cubic HfO2 (space group Fm-3m) / PBE / lattice constant a: 5.096 Å / density: 10.57 g/cm³ / mean distance to the nearest neighbour: 2.206 Å [measured: a = 5.08 Å (cubic fluorite), density 10.3 g/cm³ (fluorite, high-temperature phase)]
TaW2MoS8 (space group P3m1) / r2SCAN (remark: doubtful: it includes the strain energy of another functional's geometry) / energy of formation: -1.01 eV per atom
Mg4As2O9 (space group P-3), P-3 atomic arrangement with 67% mixed pairs / r2SCAN / mean electron mass: 0.39 electron masses
Pt3NiAl4 (space group R3) / PET-OMAD-S (machine-learned potential) (remark: without LO-TO splitting) / top optical phonon: 363 cm⁻¹